We ran PBEsol on rescaled r2SCAN geometries on decohesion at a (001) layer of scandium atoms substituting for molybdenum in tetragonal MoSi2 in I4/mmm (C11b, Sc areal density 2.44 atoms/nm², i.e. 1 per 4 primitive cells of the cleavage plane, no net charge, cleavage between layers separated by 1.33 Å, symmetric Si termination) (remark: not checked against measurements) and found that its relaxed ΔW_sep per Sc atom (bulk-to-surface E_seg, negative if embrittling) is -1.90 eV, its relative change in relaxed work of separation with respect to the pure crystal is -14.1 % and its relaxed W_sep (total for the two surfaces) is 4.53 J/m2.